compound & space group & system & functional & mean nearest-neighbour distance [angstrom] & extent of the slab's atomic coordinates along the surface normal [angstrom] & minimum interatomic distance [angstrom] \\
\hline
ordered Ta$_{0.5}$Nb$_{0.5}$N & Imm2, #44 & (100) facet, 8.8 Å thick film & DFT (PBEsol) & 2.138 & 7.186 & 2.032 \\
δ-hafnium(III) nitride & - & (110) facet, 8.0 Å thick film & DFT (PBE) & 2.187 & 6.304 & 2.135 \\